Within optB88-vdW//rev-vdW-DF2, the reaction Zr(Cp)* → Zr* + (Cp)* on Si-terminated ZrSi2(021) (axes c < a < b) (remark: this method puts whole depositions too far uphill) is found to have a reaction energy with each species adsorbed separately of 1.89 eV. Within r²SCAN+rVV10, a SrTiO3-based perovskite alloy with 1 Mg on the Ti sublattice and 2 La on the Sr sublattice per 4 formula units (stress-free P1 cell, most stable ordering found, pseudocubic frame with a ≤ b ≤ c) (remark: not checked against measurements; omits the quantum motion that keeps real SrTiO3 non-polar; includes local shifts around the defects) is found to have an average Ti polar off-centering along a of 0.047 Å, a mean polar off-centring of titanium along the b axis of 0.022 Å and a mean polar off-centring of titanium along the c axis of 0.010 Å. An Al atom (bonded to 3 N at 1.88 to 1.89 Å; 1.9 Å from the defect's centre; 1.0 Å into the Al0.25Ga0.75N from the interface at the N face (000-1) of GaN) at an N vacancy (charge 0; spin moment 1 μB; 0.9 Å into the GaN from the interface at the N face (000-1) of GaN) in a stack of Al0.25Ga0.75N/GaN(0001) with the Al0.25Ga0.75N coherently strained to the substrate was studied in HSE06 (remark: one small model of the interface; the alloy is an ordered stand-in), where its IAO partial charge on Al in the ground state equals 0.94 e. NH3* dissociation to NH2* + H* on NH/Ru(0001) with 5.9 NH species/nm² (supercell area of 1.02 nm²) was studied in harmonic transition-state theory on r²SCAN+rVV10//rev-vdW-DF2 (remark: the same calculation in rev-vdW-DF2 missed its lab check on clean surfaces' barriers; the layer rearranges into a lower form than its reference), where its common logarithm of the rate constant of the back reaction in s⁻¹ per site, at 300 °C and unit coverages equals 2.1. N on O's site with added F near the interface of amorphous Al2O3 on amorphous InGaZnO4 (6.5 Å into the amorphous InGaZnO4 from interface 1) was studied in r2SCAN (remark: one site in one model; includes a wider rearrangement of the stack; not checked against measurements), where its binding energy of F relative to a free F atom (positive if bound), charge state +2 before and after binding equals 2.77 eV and its binding energy of F relative to a free F atom (positive if bound), charge state 0 before and after binding equals 3.95 eV. Within r2SCAN, a nearest-neighbor Zr_Hf–H_i pair in monoclinic hafnia (charge +1, C1 symmetry, local vibrational mode: the highest of 2, mainly a stretch of O-H) (remark: the neighbours' giving way would lower it by roughly 2%) is found to have a single-mode anharmonic fundamental ν01 of 3293 1/cm, a first-overtone band position including anharmonicity of 6381 1/cm, an anharmonic fundamental ν01 after H → D isotopic substitution of 2434 1/cm, an anharmonic isotopic frequency ratio ν_H/νD of 1.353 and a relative anharmonic shift from the harmonic wavenumber of -5.6 %. gaseous n-C3F7I⁺ (doublet, cation of: heptafluoro-1-iodopropane) was studied in ωB97X-D3(BJ), where its maximum Hirshfeld spin population ρs(F) equals 0.02, its integrated spin density on each C atom (Hirshfeld partitioning) equals 0.00 and its integrated spin density on the I atom (Hirshfeld partitioning) equals 0.98. AlCl2I adsorbed on CoAl(110) exposing both Al and Co atoms was studied in optB88-vdW//rev-vdW-DF2 (remark: the same calculation in rev-vdW-DF2 missed its lab check; a pose with a barely broken bond is lower; some starts fell apart, so it may be short-lived), where its adsorption energy ΔE_ads (exothermic negative) equals -2.44 eV and its formation energy ΔEf with respect to solid aluminum and gaseous HCl, HI and H2 equals -5.60 eV. Within HSE06 on r²SCAN geometries, the 4H polytype of SiC (P6₃mc) with antimony substituted for 2.78% of its silicon atoms (1.3×10²¹ dopants per cm³) (periodically repeated neutral dopants, k site coordinated by 4 C, r2SCAN lattice constants of the pristine host, site symmetry 3m, no SOC) (remark: not checked against measurements; another form is close in energy, and other methods may prefer it) is found to have an EF − EC of 0.381 eV. Within r2SCAN, interstitial O2 in low-density a-InGaZnO4 (5.24 g/cm³) (charge state 0, S = 1 O2 molecule, metal coordination number 0 for both O atoms) (remark: a learned potential made the glass) is found to have a bond distance R_O–O of 1.205 Å, a largest harmonic vibrational wavenumber with only the defect atoms free to move of 1611 1/cm and an average Bader effective charge of the O in question of -0.01 e. Within r2SCAN, an In atom (with a share of the trapped electrons; neighbours O at 2.17, 2.19 and 2.27 Å; nearest metal Zn at 2.76 Å; 1.35 Å from the defect) at an O vacancy (charge 0; the missing O was bonded to 2 In and 2 Zn; nearest metals In at 1.4 Å, Zn at 1.8 Å, Zn at 2.6 Å, In at 2.6 Å and Zn at 3.1 Å) in amorphous indium gallium zinc oxide with an atomic ratio of In:Ga:Zn = 5:1:3 (remark: a learned potential made the glass) is found to have an increase in s-electron count within the atomic sphere relative to the same atom without the defect of 0.19. Within optB88-vdW//r²SCAN+rVV10, the reaction O-[C3H9Si]* + MoO2Cl2 → O-MoOCl2(O[C3H9Si])* at a full inhibitor layer of hexamethyldisilazane (bound by SiMe3(NHSiMe3) + H* → SiC3H9* + SiC3H11N; 2.7 per nm²) on amorphous Al2O3 surface bearing 7.2 OH groups per nm² (surface cell area 1.11 nm²) (remark: not checked against measurements; one patch of a glass that a learned potential made; the slab has a lower form) is found to have an apparent activation energy relative to the separated reactants of 0.73 eV, a transition-state energy relative to the adsorbed state of 1.37 eV and a reaction energy to the adsorbed products, relative to the separated reactants of -0.54 eV.